| Compound | Symmetry | Case | Method | Substitution energy E_sub [eV] |
|---|---|---|---|---|
| Co2RhLa6 | #162 | Y substitutional on La (Y_La), 1 in every 18 substituted | HSE | 0.07 |